Computed values

thermal ALD of Rh on Rh(211) from Rh(CH2CHCH2)3, then O2, doses: 10 Pa for 2 s then 100 Pa for 10 s, with 5 s purges by a mean-field microkinetic model on r2SCAN+rVV10//rev-vdW-DF2 (worse than guessing on published processes) (remark: this model missed its lab check; every site acts as a step edge in the model; the precursor already loosens a ligand as it lands; the model has no sink for the precursor's carbon, so any that stays limits growth; saturation is unsure, as dense layers rebuild the surface; the slab's lower magnetic state isn't used; no growth of Rh, with solid Rh2O3 favoured; that may be false, as this functional puts deposition too far uphill) → net Rh atom uptake per ALD cycle at 200 °C 0.073 atoms/nm²